low-density a-InGaZnO4 model with ρ = 5.53 g·cm⁻³, O atom (neighbours Ga at 1.84 Å (which has 4 O), In at 2.06 Å (5 O), In at 2.15 Å (4 O); 3.1 Å from the defect) at an O vacancy (charge +1; the missing O was bonded to 2 In and 1 Ga; nearest metals In at 2.0 Å, In at 2.2 Å, Ga at 2.8 Å, Zn at 3.8 Å and Zn at 4.0 Å)
functional: r2SCAN meta-GGA
remark: a learned potential made the glass; this form is never the stable one in HSE06
local s spin magnetization inside the PAW sphere: 0.008 electrons
p contribution to the atom's net spin in its projector augmented-wave (PAW) sphere: 0.067 electrons